Crystal; Space group; Case; Theory; Remark; Result
polar orthorhombic (Pca21) Hf0.5Zr0.5O2 with Ge on 6.25% of the cation sites; -; (001) film at 0% biaxial strain, one quasi-random Hf15Zr15Ge2O64 cell; r2SCAN+rVV10; not checked against measurements; "unit-cell edge length a 5.278 Å; unit-cell parameter b 5.018 Å; cell length c 5.051 Å"
loss of one Cl atom from adsorbed RhCl(CO)2 to the Rh(111) surface, leaving Rh(CO)2* and Cl*, at a chlorine precoverage of 6.0 atoms per nm²; -; cell cross-section 1.01 nm^2; r2SCAN+rVV10//rev-vdW-DF2; "the same calculation in rev-vdW-DF2 missed its lab check on clean surfaces' barriers; any barrier to entering the layer is left out; no saddle, and the path may rise further; the slab's lower magnetic state isn't used"; highest energy on the proposed pathway, relative to the vapour-phase reactant -0.22 eV
regular O atom (as a self-trapping site) near the interface of amorphous HfO2 on amorphous In3GaZn2O8; -; 6.2 Å into the amorphous HfO2 from interface 2, at a site bonded to 2 Hf, Fermi level at the VBM of amorphous In3GaZn2O8; r²SCAN; "one site in one model; not checked against measurements"; formation energy from the neutral site as built, charge 0 0.00 eV
SiO2-covered Si(001) (model #2); -; "O atom (bonded to 2 Si at 1.63 to 1.66 Å with an angle of 141°; 2.9 Å from the defect's centre; 0.7 Å into the Si from the interface) at interstitial H (charge 0; spin moment 1 μB; 0.1 Å into the Si from the interface) in a stack"; PBEsol ΔSCF on HSE06 geometries; "atoms' shifts narrowly missed their lab check; one small model of the interface"; "O 1s binding-energy shift excluding final-state screening, vs. the same atom with no defect 0.04 eV; screening part of the defect-induced O 1s core-level shift (same atom, with vs. without the defect) -0.02 eV"
α-Si3N4; No. 159; substitutional B impurity at the Si site, Wyckoff 6c, CN = 4 (N), d_avg = 1.73 Å, μi = μi(elemental phase); r2SCAN with HSE06 band edges; not checked against measurements; "formation energy for EF in the middle of the band gap 1.12 eV; most stable charge state with the Fermi level at midgap -1 e"
4H-SiC; -; substitutional Mn impurity at the Si site, Si_k site, net magnetic moment 3 μB when the charge is 0 and 4 μB when it is -1; DD-r2SCAN + one-dimensional multiphonon theory with HSE06 coupling; "from an extrapolated curve; other routes probably dominate; such values missed their lab check badly, and real capture can be far faster"; "direct multiphonon electron capture cross-section at room temperature, charge state 0 1.4e-22 cm²; direct NMP hole capture cross section, 300 K, charge state -1 2.2e-20 cm²"
strontium silver antimonide SrAg4Sb2; No. 166; after r2SCAN structural relaxation; r2SCAN + SOC; -; "ballistic-limit conductance per cross-sectional area, current crossing the (0001) plane 0.0963 ×10¹⁵ S/m²; ballistic-limit conductance per cross-sectional area, current crossing the (10-10) plane 0.115 ×10¹⁵ S/m²; ballistic-limit conductance per cross-sectional area, current crossing the (11-20) plane 0.114 ×10¹⁵ S/m²; ballistic-limit conductance per cross-sectional area, current crossing the (10-11) plane 0.116 ×10¹⁵ S/m²"
monoclinic HfO2; -; N at an interstitial site complexed with H at an interstitial site, spin-1/2 center with charge +1 and roughly C1 symmetry; DD-PBE0 on HSE06 geometries; this charge is never the stable one; "total spin population on the H atoms 0.04 electrons; total spin population on the Hf atoms 0.00 electrons; total spin population on the N atoms 0.62 electrons; total spin population on the O atoms 0.34 electrons"
tetragonal (P42/nmc) Hf0.5Zr0.5O2:Ga with Ga at a cation-site fraction of 12.5% and compensating V_O at an O-site fraction of 3.12%; -; epitaxial constraint: polar phase (111), biaxial strain +2%, orientation of lowest energy for this phase, 1 SQS, Hf14Zr14Ga4O62; PBEsol; "not checked against measurements; the tetragonal cell is distorted, and is tetragonal only on average"; "shortest pseudocubic lattice parameter 5.082 Å; second-longest pseudocubic lattice parameter 5.083 Å; long-axis lattice parameter of the pseudocubic cell 5.211 Å"
zircon-type ZrSiO4; -; Cu at an interstitial site, ground-state configuration along the migration path; PBEsol; not checked against measurements; "Ω_rel for q = +1 with EF at the valence-band maximum 7.3 Å3; relaxation volume in charge state +1 with the Fermi level at the conduction band minimum 11.5 Å3"
adsorbate-free Al(111); -; Cl atom (bonded to Al) of intact adsorbed AlCl3, adsorbate coverage of 0.91 per nm²; r2SCAN on r2SCAN+rVV10 geometries; a charge-transfer final state, so the main line may lie higher; "Bader atomic charge q(Cl) in the core-hole final state, hole charge counted -0.05 e; gain in QTAIM electron population of the adsorbate due to the core hole (exaggerates the charge transfer) 0.67"
Ir; No. 225; pulled along [111] under a steady isostatic pressure of 4 GPa, otherwise free to deform, stress and strain zeroed after pressurization; r²SCAN; "not checked against measurements; approximate; only a few wavevectors were tested"; "critical true stress σc (phonon instability occurs first) 39.8 GPa; nominal tensile strain at the onset of instability 7.7 %"
monoclinic (P21/c) ZrO2; -; clamped to the polar phase's (001) plane at 0% biaxial strain, in its own lowest orientation; LDA; not checked against measurements; energy relative to the polar orthorhombic Pca2_1 film -35.6 meV per formula unit
dissociative ionization of gas-phase ReI2 by electron impact to give ReI⁺ + I + 2e⁻; -; -; r2SCAN-D4//ωB97X-D3(BJ); not checked against measurements; 0 K thermochemical threshold energy 10.92 eV
Mo_4 on single-layer MoS2; -; lowest-energy structure lying parallel to the surface; r2SCAN+rVV10; the flat form isn't level; "d_min(Mo-Mo) in the cluster 2.20 Å; shortest distance to a surface S atom 2.23 Å; net atomic charge summed over the cluster, Bader method 1.54 e; Hirshfeld net spin population N↑ − N↓ of the cluster 0.0 μB; cluster adhesion energy referenced to the unrelaxed gas-phase cluster in its supported shape (positive means bound) 4.14 eV"
amorphous ternary oxide containing indium and zinc in a mole ratio of 1 to 5; -; "Zn atom (bonded to 4 O; 3.88 Å from the defect) at an O vacancy (charge 0; the missing O was bonded to 1 In and 3 Zn; nearest metals Zn at 1.6 Å, Zn at 1.7 Å, In at 2.2 Å, Zn at 2.6 Å and Zn at 3.1 Å)"; r²SCAN; "such values missed their lab check; a learned potential made the glass; the sign means little, as η is near 1"; "zinc-67 quadrupolar coupling C_Q 15.3 MHz; EFG asymmetry parameter η 0.96"
[Cr(HO2)2(OH)(H2O)3] in aqueous solution; -; "octahedral, quartet, ligand bound by 2 O, protonated at O ×2; ligand, in any protonation state: peroxide"; ωB97M-V/SMD//B3LYP-D4 with no outer waters; -; "Cr partial atomic charge (IAO) 1.46 e; avg. IAO charge on a bound HO2 ligand -0.64 e; mean IAO partial charge on the H₂O ligands 0.13 e; IAO charge on the hydroxide ligand -0.58 e; most positive H atomic charge (IAO) 0.437 e; unpaired spin population on the Cr atom 2.92"
an isolated pair of neutral Co and Ba atoms; -; lowest electronic state found, relative to the separate atoms; scalar-relativistic r2SCAN; "not checked against measurements; r2SCAN's free Co atom has a configuration that isn't the lowest in CCSD(T)"; "interaction energy at a separation of 1.6 Å 4.719 eV; interaction energy at a separation of 1.8 Å 0.046 eV; interaction energy at a separation of 2 Å -1.161 eV; interaction energy at a separation of 2.2 Å -1.830 eV"
Si(100)-(2×1), with one F on each dimer atom; -; "etch step (*Si)2(*SiF)SiF + F2(g) → (*Si)2SiF2 + *SiF2 (F2 breaking the Si-Si dimer bond; biaxially strained by -2%), 1.14 nm² cell"; r2SCAN+rVV10; -; "length of the new Si-F bond in the product (shorter of two) 1.58 Å; length of the new Si-F bond in the product (longer of two) 1.58 Å"
P(OMe)3 adsorbed on α-cristobalite SiO2(101) with 4.9 single silanols per nm²; -; non-dissociative adsorption, θ = 0.61 nm⁻²; ωB97M-V//r2SCAN+rVV10; the same calculation in r2SCAN+rVV10 missed its lab check; adsorption energy E_ads (negative = exothermic) -0.83 eV
•C≡Si3 defect near the interface of SiO2 on polar-face 4H-SiC in model 3; -; 1.0 Å inside 4H-SiC from interface 2, SiO2/4H-SiC on the (000-1) C face; r²SCAN; "one site in one model; shallow levels aren't counted"; "stable charge state at the VBM of 4H-SiC 0.00 e; thermodynamically stable charge state with the Fermi level at the 4H-SiC CBM -1 e"
gaseous Mo(O)H; -; name: hydridooxomolybdenum; r2SCAN-D4//ωB97X-D3(BJ); the doublet is spin-contaminated, so the true gap may differ much; ΔE_elec (doublet − quartet) 0.44 eV
bare (001) surface of C54-TiSi2; -; "C atom (in C8H24N4Ta; bonded to 3 H and N, and to Ti of the surface) of reacted Ta(NMe2)5 (split into C8H24N4Ta (on Si and Ti) and C2H6N (on Ti)), adsorbate coverage of 0.64 per nm²"; RPBE ΔSCF on r2SCAN+rVV10 geometries; "not checked against measurements; the thin slab distorts; the surface is metastable, as it has a lower form; other products may be lower"; C 1s binding energy shift relative to C bonded to 3 H and N in gas-phase Ta(NMe2)5, with the work function of the adsorbate-free surface added -0.97 eV
Si0.5Ge0.5(100)-(2×1), with one H on each dimer atom; -; Zr atom (bonded to 4 Cl and H) of intact adsorbed ZrCl4, coverage 0.82 per nm²; PBEsol ΔSCF on r2SCAN+rVV10 geometries; "its lab check passed, but had no case like this; one random arrangement of the alloy; its calibration, in a metal, may not carry over; less sure, as electrons probably drifted into a level that the hole pulls down; less sure for a transition metal in a compound"; Zr 3d5/2 XPS peak position on a binding-energy scale zeroed at the adsorbate-free surface's vacuum level and calibrated with one measured line 186.85 eV
elementary step NH3* → NH2* + H* on C-covered Mo(321) with 9.0 preadsorbed C atoms per nm²; -; cell cross-section 1.11 nm^2; optB88-vdW//rev-vdW-DF2; "the same calculation in rev-vdW-DF2 missed its lab check on clean surfaces' barriers; the surface itself rearranges; the search may have missed a lower arrangement of the layer; may include a further rebuilding of the surface"; "forward activation barrier from the adsorbed reactant 0.99 eV; transition-state energy relative to that on the clean surface, both referenced to the gas phase 0.14 eV"
acid hydrolysis of the Zr–O bond in the ZrO2 cluster model ZrF3-OZr(OH)3 by aqueous H3O⁺; -; 3 more waters included explicitly, 1 mol dm⁻³ etchant, proceeds by hydrolysis; ωB97M-V/SMD//B3LYP-D4; "this method missed its lab check; includes the metal's uptake of water; the metal may hold too few waters; forms with a further bridge, which can be much lower, were left out"; "Gibbs energy change ΔG for forming the prereaction complex from the separated reactants at 25 °C -120.6 kJ mol⁻¹; Gibbs free energy of activation for Zr–O bond cleavage at 25 °C relative to the separated reactants -68.0 kJ mol⁻¹; relative free energy of the product complex (PC) at 25 °C, with the sum of the isolated reactants set to zero -86.7 kJ mol⁻¹"
Si2N2O; No. 36; silicon–nitrogen divacancy, charge +1, spin 1, about C1 symmetry, nucleus: N with 1 N at 1.40 Å and 2 Si at 1.82 to 1.95 Å, 5.05 Å from the atom with the most spin; HSE06; -; "isotropic hyperfine parameter A_iso of ¹⁴N 10.9 MHz; ¹⁴N anisotropic hyperfine constant b (A∥ = a + 2b) 12.4 MHz; Voronoi atomic spin population ρ 0.468 electrons; Ns↑ − Ns↓ in the atom's PAW sphere 0.014 electrons; Np↑ − Np↓ in the atom's PAW sphere 0.311 electrons"
an adlayer of atomic O on Al/Co-terminated CoAl(110); -; 0.91 nm² cell; RPBE//rev-vdW-DF2; "not checked against measurements; the surface itself rearranges; at best metastable in rev-vdW-DF2; lies above a mixture of thinner and denser layers in rev-vdW-DF2"; mean energy of formation per adsorbate from O2(g) at 14.3 per nm² -2.63 eV
gaseous Mn(OH)2; -; name: dihydroxomanganese; binary-encounter-Bethe (BEB) theory on Hartree-Fock orbitals with an ωB97M-V threshold; "not checked against measurements; Hartree-Fock's electronic state may differ from DFT's"; "peak value of the total electron ionisation cross-section Q_ion 6.87 Å²; electron energy at which the ionization cross section peaks 98 eV"
hydroxylated bixbyite In2O3(111) surface bearing 3.4 bridging OH/nm², after 1.1 OH/nm² were substituted by Cl; -; 1.78 nm^2 surface supercell; HSE06//r2SCAN+rVV10; -; "E_VBM − E_vac for the upper half of the slab -7.15 eV; conduction band minimum of the slab's upper half relative to vacuum -4.38 eV"
sapphire (Al2O3); -; substitutional C impurity at the O site; r2SCAN with HSE06 band edges; such peaks were too low in GaN; free-to-bound emission peak (radiative electron capture, initial q = 0) 2.84 eV
the gas-phase dissociation HfF(NH3) → HfF + NH3; -; -; PBE0-D3(BJ)//ωB97X-D3(BJ); not checked against measurements; bond dissociation energy at 0 K 0.95 eV